Computed values

- K2Ca2PAs (space group P4mm), Si substituting for As, 1 in 4: WC (remark: doubtful: it includes the strain energy of another functional's geometry) substitution energy 2.95 eV